crystal & symmetry & case & method & volume [Å^3/atom] \\
\hline
LaSe2 & Immm & +1.5% biaxial strain in the (010) plane & BLYP & 32.7 \\